Calculated properties

- SnZn2GeP4 in I-4: HSE06 with spin-orbit coupling E_g,dir − E_g (HSE06+SOC) 0.13 eV, E_g(HSE06) − E_g(HSE06+SOC) 0.03 eV
- Mn15MgSr8Sb16 in Cm: HSE calculated VBM–CBM gap 0.83 eV
- HgCd2Te2S in Cmc21: HSE calculated VBM–CBM gap 1.18 eV
- InZr4N2 in Cmcm: r²SCAN K_0 163 GPa
- schafarzikite-type zinc antimonite: r²SCAN+rVV10 D_calc 5.82 g/cc, energy relative to the most stable decomposition products -10 meV atom⁻¹, cohesive energy 4.19 eV atom⁻¹
- TaInSr2O6 in I4/m: the study of doping limits (r²SCAN, against HSE06's band edges) n-type doping limit below the conduction band minimum 1.71 eV, p-type pinning level E_pin − E_VBM 1.84 eV, lesser of the p-type doping limit above E_V and the n-type doping limit below E_C 1.71 eV
- Pd4Ca3Si4N3 in I4/mmm: r²SCAN D_calc 5.24 g/cc, energy relative to the most stable decomposition products 93 meV atom⁻¹, cohesive energy 4.98 eV atom⁻¹, electronic density of states at the Fermi level N(E_F) 0.24 per eV per atom
- Hg2ZnSe3 in Cc: the study of doping limits (r²SCAN+rVV10, against HSE06's band edges) n-type doping limit below the conduction band minimum -0.62 eV, p-type pinning level E_pin − E_VBM -0.15 eV, lesser of the p-type doping limit above E_V and the n-type doping limit below E_C -0.62 eV